DFT results

formula	space group	method	calculated bandgap [eV]
AlSr2H4I3	P21, monoclinic	r²SCAN+rVV10	4.05